{"compound": "CuZnGaSe3", "space_group": "Cm", "method": "PBEsol", "ΔEf [eV atom⁻¹]": -0.51}
{"compound": "Y3SeS2", "space_group": "No. 164", "method": "GAM", "DOS near EF (about ±0.2 eV) [states/eV per atom]": 0.522}
{"compound": "WTiO5", "space_group": "No. 38", "method": "HSE06", "remark": "doubtful", "calculated bandgap [eV]": 0.76}
{"compound": "Sn4NiPd", "space_group": "No. 123", "method": "HSEsol", "calculated bandgap [eV]": 0.00}
{"compound": "RbPN2", "space_group": "Fd-3m", "method": "r2SCAN", "bulk modulus B [GPa]": 186}
{"compound": "In3Ga2N5", "space_group": "R3m", "method": "PBEsol", "Voigt–Reuss–Hill shear modulus [GPa]": 64.35, "Young's modulus (Voigt–Reuss–Hill average) [GPa]": 168.8, "C11 [GPa]": 248.0, "C12 [GPa]": 100.0, "C13 [GPa]": 87.58, "C33 [GPa]": 301.5}
{"compound": "Ga2Co3V", "space_group": "No. 123", "method": "HSE06", "remark": "without LO-TO splitting", "maximum zone-center phonon frequency (no LO-TO splitting) [cm^-1]": 328}
{"compound": "NiSnGe", "space_group": "F-43m", "method": "PBEsol", "frequency of the lowest Γ-point optical mode (negative values denote imaginary frequencies) [cm^-1]": 156.2, "λep": 0.364, "300 K electron mean free path [nm]": 9.859}